When a Zn atom (neighbours O at 1.90, 1.95 and 2.05 Å; nearest metal Zn at 2.85 Å; 2.08 Å from the defect) with the most spin in its sphere at an O vacancy holding one H (charge 0; as H on metal; the missing O was bonded to 1 Ga and 2 Zn; nearest metals Ga at 1.7 Å, Zn at 2.0 Å, Zn at 2.1 Å, Ga at 2.9 Å and Zn at 3.3 Å) in amorphous gallium zinc oxide with an atomic Ga:Zn ratio of 1:1 is calculated with r²SCAN (remark: a learned potential made the glass; it may ionize in a larger cell; this form is never the stable one in HSE06), the local s spin magnetization inside the PAW sphere is 0.114 electrons, the p-orbital spin population in the atom's PAW sphere is 0.073 electrons and the d spin density integrated over the atom's PAW sphere is -0.008 electrons. We ran r²SCAN on an In atom (neighbours O at 2.10, 2.15, 2.18, 2.18, 2.21 and 2.42 Å; nearest metal Ga at 2.98 Å; 3.75 Å from the defect) at an O vacancy holding one H (charge 0; as H on metal; the missing O was bonded to 3 Ga; nearest metals Ga at 2.1 Å, Ga at 2.3 Å, Ga at 2.5 Å, Ga at 3.2 Å and In at 3.4 Å) in amorphous indium gallium oxide with an atomic In:Ga ratio of 1:5 (remark: a learned potential made the glass; this form is never the stable one in HSE06) and found that its local s spin magnetization inside the PAW sphere is 0.002 electrons, its p-orbital spin population in the atom's PAW sphere is 0.000 electrons and its d spin density integrated over the atom's PAW sphere is 0.000 electrons. When an H atom (neighbours Zn at 1.69 Å (which has 3 O), Ga at 1.76 Å (4 O); nearest O at 2.56 and 2.65 Å) at an O vacancy holding one H (charge 0; as H on metal; the missing O was bonded to 1 In, 1 Ga and 1 Zn; nearest metals Ga at 1.9 Å, Zn at 2.0 Å, In at 2.1 Å, In at 3.2 Å and In at 3.2 Å) in amorphous phase of In-Ga-Zn-O with 2:3:1 cation stoichiometry is calculated with r²SCAN (remark: a learned potential made the glass; it may ionize in a larger cell; this form is never the stable one in HSE06), the local s spin magnetization inside the PAW sphere is 0.016 electrons. We ran HSE06 on r²SCAN geometries on an H atom (neighbours Zn at 1.68 Å (which has 3 O), In at 1.98 Å (6 O); nearest O at 2.41 and 2.74 Å) at an O vacancy with one H 4.1 Å away (charge 0; as H on metal; the missing O was bonded to 2 In, 1 Ga and 1 Zn; the metals nearest to the vacant site are In at 1.9 Å, In at 2.1 Å, Zn at 2.2 Å, Ga at 3.3 Å and Ga at 3.4 Å) in amorphous InGaZnO4 (remark: a learned potential made the glass; it may ionize in a larger cell; this form is never the stable one in HSE06) and found that its local s spin magnetization inside the PAW sphere is 0.003 electrons.